FeCoZn [P63/mmc] by DFT-r2SCAN => density 8.359 g/cm³, mean distance to the nearest neighbour 2.397 Å, lattice constant a 4.110 Å, lattice constant c 4.893 Å, mean distance from the Zn site to its 11 nearest neighbours 2.548 Å
Ag4Au [Immm, No. 71] by DFT-r2SCAN => volume 17.3 Å³/atom
Mn2RuBi3O9 [C2/m, No. 12] by DFT-r2SCAN => energy of formation -1.39 eV/atom
CdAl5 [Pmma, No. 51], cell parameters taken from Al5Zn by DFT-HSE06 (remark: doubtful: the k-mesh, or the interpolation on it, may be too coarse) => density of states within about 0.4 eV of the Fermi level 0.303 states/eV per atom